Calculated properties

RPBE on rescaled r2SCAN geometries predicts that the bound vacancy–nitrogen pair in Ag in Fm-3m (nitrogen with 5 Ag in its first coordination shell) (remark: not checked against measurements; a site further from the vacancy may bind it more) has a binding energy of interstitial N to the vacancy (positive if they attract, without zero-point energy) of 0.08 eV and a binding energy of interstitial N to the vacancy (positive if they attract, with zero-point energy from r2SCAN) of 0.08 eV.
RPBE on rescaled r2SCAN geometries gives N trapped at a vacancy of Al in Ta2AlC in P63/mmc (N next to 3 Al and 2 Ta) (remark: not checked against measurements; a site further from the vacancy may bind it more) a binding energy of interstitial N to the vacancy (positive if they attract, without zero-point energy) of -0.10 eV and a binding energy of interstitial N to the vacancy (positive if they attract, with zero-point energy from r2SCAN) of -0.10 eV.